Simulation summary

When Cu adatom on a free-standing 1T-TiS2 monolayer containing a single top-layer S vacancy (relaxed adsorption geometry, approach from above) is calculated with r2SCAN+rVV10 (remark: this method missed its lab check), the height above the sheet's mid-plane is 1.16 Å.
We ran PBEsol ΔSCF on r2SCAN+rVV10 geometries on a Zr atom (in C6H18N3Zr; bonded to 3 N, and to Si of the surface) of the adsorbed product of the step Si-H* + Zr(NMe2)4 → Si-Zr(NMe2)3* + HNMe2 on Si(100)-(2×1), with one H on each dimer atom (coverage 0.85 per nm²) (remark: its lab check passed, but had no case like this; its calibration, in a metal, may not carry over; the product may have lower forms; less sure for a transition metal in a compound) and found that its core-level Zr 3d5/2 binding energy (from the vacuum level of the adsorbate-free surface, calibrated to one measured line) is 184.84 eV.
When solid Zr(C12H17)(C7H7) (C12H17 has SMILES C=C[CH-]C1=CCC2CC1C2(C)C, C7H7 has SMILES C1=CC=C[CH-]C=C1) (molecular crystal, space group P212121, 4 formula units per primitive cell, an ordered model of a disordered crystal) is calculated with rev-vdW-DF2 (remark: this method missed its lab check on differences between like compounds; this functional's sublimation energies depend on the pseudopotentials), the static sublimation energy (no vibrations) is 125.1 kJ/mol, the sublimation enthalpy at 298 K (estimated as the static energy minus 2RT) is 120.2 kJ/mol, the energy to separate the crystal into unrelaxed molecules is 128.2 kJ/mol and the energy change of a free molecule on relaxing from its shape in the crystal is -3.0 kJ/mol.
We ran optB88-vdW//rev-vdW-DF2 on CO adsorbed on Si-terminated CoSi2(111) (remark: the same calculation in rev-vdW-DF2 missed its lab check on binding energies) and found that its harmonic free energy of adsorption at 10 Pa (200 °C) is -0.27 eV, its harmonic free energy of adsorption at 10 Pa (300 °C) is -0.03 eV and its harmonic free energy of adsorption at 10 Pa (400 °C) is 0.20 eV.
We ran r2SCAN+rVV10 on the reaction O-H* + Si2H6 → O-SiH3* + SiH4 on amorphous SiO2 with 4.1 OH per nm² (1.45 nm² cell) (remark: this method missed its lab check on barriers; a higher saddle may lie on the way; an unconfirmed saddle; one patch of a glass that a learned potential made; the slab has a lower form) and found that its activation barrier (from the adsorbed state) is 1.84 eV and its transition-state energy (relative to the separated reactants) is 1.33 eV.
When gaseous PtI4 (name: platinum tetraiodide) is calculated with ωB97M-V//ωB97X-D3(BJ), the ground-state spin multiplicity is 3.
We ran CCSD(T)//ωB97X-D3(BJ) on the dissociation of BH(PH3) into B(PH3) and H in the gas phase (remark: not checked against measurements; a ground state's spin is unsure) and found that its bond dissociation energy at 0 K is 3.79 eV.
We ran rev-vdW-DF2 on r2SCAN+rVV10 geometries on one Pt atom on a free-standing trigonal-prismatic (1H) WSe2 monolayer missing one Se atom from its upper face (remark: not checked against measurements) and found that its barrier to pass through the sheet from where it lands (from above) is 4.97 eV and its barrier to pass through the sheet from where it lands (from below) is 1.66 eV.
We ran HSE06 on r2SCAN geometries on the 24 Zn atoms in In-Ga-Zn oxide (amorphous, 1:3:2 metal atomic ratio) (quenched, defect-free, sample ID 1) (remark: such values missed their lab check; a learned potential made the glass) and found that its mean size of the quadrupole coupling C_Q of ⁶⁷Zn (over all) is 21.9 MHz, its mean size of the quadrupole coupling C_Q of ⁶⁷Zn (over the 19 bonded to 4 O) is 22.7 MHz and its mean size of the quadrupole coupling C_Q of ⁶⁷Zn (over the 5 bonded to 5 O) is 19.0 MHz.
We ran r2SCAN+rVV10 on an isolated slab of 8 cation layers cleaved from bulk α-Al2O3 (corundum, R-3c) along the (0001) plane (indexing cell: 4.8 × 4.8 × 13.0 Å, in-plane lattice: relaxed, reference area: as cut, surfaces: bare) (remark: not checked against measurements) and found that its mean bond length in cation layer 1 (counted from the surface, mean of both faces) is 1.804 Å, its mean bond length in cation layer 2 (counted from the surface, mean of both faces) is 1.909 Å, its mean bond length in cation layer 3 (counted from the surface, mean of both faces) is 1.912 Å and its mean bond length in cation layer 4 (counted from the surface, mean of both faces) is 1.907 Å.
When an O atom (neighbours Ga at 1.81 Å (which has 4 O), Zn at 2.03 Å (5 O), Zn at 2.03 Å (5 O), In at 2.49 Å (6 O)) in In-Ga-Zn oxide (amorphous, 1:3:6 metal atomic ratio) (quenched, defect-free, sample ID 4) is calculated with LAK ΔSCF on r2SCAN geometries (remark: not checked against measurements; a learned potential made the glass), the core-level O 1s binding-energy shift (relative to its element's mean in the defect-free film) is -0.27 eV.
When Sc on Ga's site in InGaZnO4 (P2/m) (Ga and Zn ordered in rows, charge 0, atom: Ga with 5 O at 1.87 to 2.18 Å, 3.3 Å from the defect) is calculated with PBEsol ΔSCF on r2SCAN geometries (remark: such values missed their lab check, which had only other elements), the core-level Ga 2p binding-energy shift (relative to the perfect crystal) is -0.06 eV.
We ran r2SCAN+rVV10 on a free-standing (001) film of 6 cation layers cut from tetragonal (P42/nmc) HfO2 (indexed on a 3.6 × 3.6 × 5.2 Å cell, at -1.5% biaxial strain, bare) (remark: not checked against measurements) and found that its mean bond length in cation layer 1 (counted from the surface, mean of both faces) is 2.031 Å, its mean bond length in cation layer 2 (counted from the surface, mean of both faces) is 2.092 Å and its mean bond length in cation layer 3 (counted from the surface, mean of both faces) is 2.111 Å.
When wurtzite GaN with Yb on 33.3% of the cation sites (stress-free, one quasi-random Ga32Yb16N48 cell) is calculated with PBEsol (remark: the same calculation in r2SCAN+rVV10 missed its lab check), the optical permittivity perpendicular to c is 6.34 and the optical permittivity along c is 6.51.
We ran HSE06 on nitrogen incorporated in place of oxygen in an amorphous oxide of In, Ga and Zn in the atomic ratio 4:1:1 (on O site, pre-defect bond distances 1.98 Å to Ga and 2.11/2.23/2.43 Å to In, EC − EF = 0, w.r.t. ½N2 and ½O2) (remark: a learned potential made the glass; not checked against measurements, and a related check on crystals missed; one site in one model) and found that its formation energy (charge +1) is 5.66 eV and its formation energy (charge -1) is 4.41 eV.
We ran DD-PBE0 on HSE06 geometries on the N_O–Cu_Zn pair in ZnO (charge 0, spin 1, about C1 symmetry, nucleus: O with 3 Zn at 1.97 to 1.98 Å and 1 Cu at 1.98 Å, 1.98 Å from the atom with the most spin) and found that its isotropic ¹⁷O hyperfine coupling a is -11.6 MHz, its axial ¹⁷O hyperfine coupling b (A∥ = a + 2b) is -5.97 MHz, its quadrupole coupling eQVzz/h of ¹⁷O is -0.74 MHz and its net spin on the atom (in its Voronoi cell) is 0.080 electrons.
We ran r2SCAN+rVV10 on rescaled rev-vdW-DF2 geometries on one Ge atom filling a single Mo vacancy 1.1 Å beneath the Si-terminated (112) facet of tetragonal-phase MoSi2 (germanium relaxes away from the ideal site) (remark: the same calculation in rev-vdW-DF2 missed its lab check on pure metals; metastable, as the impurity lies lower away from the site) and found that its substitution energy (Ge taken from solid Ge, Mo returned to solid Mo) is 3.06 eV and its segregation energy (from the like site 5.0 Å deep, negative if this site is favored) is -1.99 eV.
When the point defect As_i in tetragonal PbTiO3 (μi = μi(pure element) for every species) is calculated with rev-vdW-DF2 with HSE06 band edges (remark: a lower state may be missing; not checked against measurements), the formation energy with Fermi level in mid gap is 3.14 eV and the most stable charge with Fermi level in mid gap is 3 e.
We ran scalar-relativistic r2SCAN on the isolated neutral P–Cr diatomic system (lowest-energy electronic solution found, head-on encounter, energy as ECM) (remark: not checked against measurements) and found that its distance of closest approach (at 1000 eV) is 0.4539 Å and its distance of closest approach (at 3000 eV) is 0.2985 Å.
When NHNH adsorbed on N/Ti-terminated TiN(100) is calculated with r2SCAN+rVV10//rev-vdW-DF2 (remark: the same calculation in rev-vdW-DF2 missed its lab check on binding energies), the harmonic free energy of adsorption at 10 Pa (200 °C) is -1.02 eV, the harmonic free energy of adsorption at 10 Pa (300 °C) is -0.77 eV and the harmonic free energy of adsorption at 10 Pa (400 °C) is -0.52 eV.
We ran RPBE ΔSCF on r2SCAN+rVV10 geometries on an N atom (bonded to 3 H, and to Mo of the surface) of intact adsorbed NH3 on clean Mo(110) surface (coverage 0.89 × 10¹⁴ cm⁻²) (remark: not checked against measurements) and found that its core-level N 1s binding-energy shift (relative to N bonded to 3 H in gaseous NH3, after adding the adsorbate-free surface's work function) is -0.99 eV.
We ran r2SCAN+rVV10 on a 3-atom Al cluster on Ru(0001), with a full layer of H in fcc hollows (most stable configuration found, no reaction with the surface) (remark: this method missed its lab check; rests on an intact structure that is metastable against reacting with the surface) and found that its binding energy per atom against isolated adatoms (positive if bound) is 0.49 eV, its energy to detach one atom as an isolated adatom is 0.70 eV, its energy per atom relative to the bulk metal is 0.24 eV and its binding energy per atom against free atoms (positive if bound) is 3.50 eV.
We ran r2SCAN on an O atom (bonded to 1 Ga and 2 Zn; to 1 In, 1 Ga and 2 Zn without the defect; 3.62 Å from the defect) at an O vacancy holding one H (charge +1; as H on metal; the missing O was bonded to 2 In and 1 Ga; nearest metals In at 2.1 Å, In at 2.4 Å, Zn at 2.6 Å, Ga at 2.7 Å and Zn at 3.1 Å) in amorphous In-Ga-Zn oxide (In:Ga:Zn = 2:1:1) (remark: such values missed their lab check; a learned potential made the glass) and found that its quadrupole coupling C_Q of ¹⁷O is -3.86 MHz and its field-gradient asymmetry η is 0.36.
When the reaction Ru(EtCp)2 → C14H17Ru* + H* (by C-H scission, and then H2O leaves to the gas; Ru(EtCp)2 = bis(ethylcyclopentadienyl)ruthenium) at a full inhibitor layer of acetylacetone (enol) (bound by Hacac + OH* → C5H7O2* + H2O; 2.8 per nm²) on wurtzite CoO(0001) with 5.7 bridging OH per nm² (a model of native cobalt oxide) (simulation cell cross-section 1.40 nm²) is calculated with optB88-vdW//r2SCAN+rVV10 (remark: not checked against measurements; other bonds change too; this method nearly closes the oxide's gap), the reaction energy (from the separated reactants to the adsorbed products) is 1.14 eV and the reaction energy (from the separated reactants to the separated products) is 1.96 eV.